Computed values

AgNi2IO6 in R3, no. 146 | HSE06 (remark: not the ground state) | volume 12 Å³ per atom
Ba6Mn2N6O in R-3, no. 148 | r²SCAN | formation energy -1.1 eV per atom
Ge2Si5C5Sn2 in R3m, no. 160 | MACE-MPA-0 (machine-learned potential) | lowest optical phonon at the zone centre (negative if imaginary) 41.12 cm⁻¹
ordered GeSe0.5Te0.5 in Cm, no. 8 | r2SCAN+rVV10 | energy relative to the R3m order with 40% unlike pairs 5.697 meV/atom
BaMgF2 in R-3m, no. 166 | HSE06 | density of states within about 0.2 eV of the Fermi level 0.098 states/eV per atom
Sc2GaAl3 in R-3m | r²SCAN | density of states within about 0.2 eV of the Fermi level 0.529 states/eV per atom | shear modulus (Hill average) 75.75 GPa | Young's modulus (Hill average) 179.6 GPa | elastic constant C11 196.0 GPa | elastic constant C12 43.07 GPa | elastic constant C13 47.38 GPa
LaAg2SbO2Se2 in P4mm, no. 99 | r²SCAN | formation energy -1.4 eV per atom
MnPb4 in Fmmm, no. 69, cell parameters taken from MnSn4 | r²SCAN | density of states within about 0.4 eV of the Fermi level 0.503 states/eV per atom | largest spin moment on one atom 3.571 μB
Ga5AlP2Sb4 in C2, no. 5 | PET-MAD-S 1.6 (machine-learned potential) | shear modulus (Hill average) 35.55 GPa | Young's modulus (Hill average) 88.37 GPa | Poisson's ratio (Hill average) 0.243 | Vickers hardness (empirical estimate) 5.368 GPa | longitudinal speed of sound in a polycrystal 4.587 km/s | transverse speed of sound in a polycrystal 2.673 km/s
NbCoCu4 in F-43m, no. 216 | PBEsol+DMFT | calculated band gap 0.0 eV
Cs4ZnCdSb2H2 in Pm, +0.5% uniaxial strain along [001] | r²SCAN (remark: doubtful) | hole mass (harmonic mean over directions) 0.406 m_e
ordered In0.8Al0.2P0.8Sb0.2 in R3m, no. 160, +0.5% strain applied along the [0001] axis | GFN1-xTB (tight binding) | volume 26 Å³ per atom